Calculated properties

compound & symmetry & theory & cell volume per atom [Å3/atom] \\
\hline
Au₃In₂Sb & Cmcm & DFT (r2SCAN) & 22.8 \\
SrLaMnO₄ & I4mm & r2SCAN+U & 13.5 \\